{"formula": "cubic Ba6SnGeO2", "sg": "Fm-3m, no. 225", "xc": "CAM-B3LYP", "remark": "doubtful: the cell and its end members may not have kept one structure", "energy of mixing from Ba3SnO and Ba3GeO in the Pm-3m structure [meV/atom]": 2.742}